{"formula": "reaction PhEt* + O* → cyclo[C(CH2CH2)CHCHCHCHCH]* + OH* on Ru(10-15)", "case": "PhEt: ethylbenzene", "xc": "RPBE//rev-vdW-DF2", "activation energy relative to the separately adsorbed reactants [eV]": 1.66}
{"formula": "c-[C(CHCH3)CHCHCHCH]* + O* → c-[C(CHCH2)CHCHCHCH]* + OH* on Ir(211)", "xc": "optB88-vdW//rev-vdW-DF2", "remark": "the same calculation in rev-vdW-DF2 missed its lab check", "activation energy relative to the separately adsorbed reactants [eV]": 1.32}
{"formula": "surface reaction CH3C(CH2)O* + O* ⟶ CH3C(CH)O* + OH* on the Mo(110) slab", "xc": "rev-vdW-DF2", "remark": "this method missed its lab check", "activation energy relative to the separately adsorbed reactants [eV]": 1.35}
{"formula": "c-[CCH2CH2CH(O)CHCH2CH2CH]* + O* → c-[CCH(O)CH2CH2CCHCH2CH2]* + OH* on Rh(211)", "xc": "RPBE//rev-vdW-DF2", "activation energy relative to the separately adsorbed reactants [eV]": 1.93}